First-principles data

r2SCAN+rVV10 gives the (0001) facet of As3 Te4 (R-3m, #166) a WF of 4.4 eV. GGA-PBEsol predicts that the (01-15) facet of In2 N3 Ti5 (R-3m, #166) has a WF of 3.9 eV. r²SCAN gives the (10-2) surface of Zr2V3Si4 (P21/c) a WF of 3.5 eV. r²SCAN gives the (219) facet of Nb4 W5 (I4/mmm, #139) a WF of 4.0 eV. RPBE predicts that the (100) surface of In5Bi3 (I4/mcm) has a WF of 3.9 eV. r2SCAN+rVV10 gives the (011) facet of I1 La5 Sb4 (Immm, #71) a WF of 3.0 eV. r²SCAN predicts that the (113) facet of In1 Nb1 Pd6 (P4/mmm, #123) has a WF of 4.6 eV. r²SCAN predicts that the (001) facet of In1 Pd1 Zn1 (Cmcm, #63) has a WF of 4.2 eV. GGA-PBEsol predicts that the (001) facet of Bi1 Ca1 Sc1 (I4/mmm, #139) has a WF of 2.2 eV. r²SCAN gives the (103) facet of Ni2 Sm1 Sn2 (P4/nmm, #129) (spin polarisation off) a WF of 4.1 eV. RPBE predicts that the (100) facet of Au1 Ga1 (Pnma, #62) has a WF of 4.3 eV. r²SCAN gives the (105) facet of Co2 Ge2 Y1 (I4/mmm, #139) (spin polarisation off) a WF of 3.9 eV.